* KNaAu₂H₆ (No. 83): r2SCAN with independent particles and HSE06's gap photovoltaic efficiency limit for an absorber thickness of 50 nm 2.1 %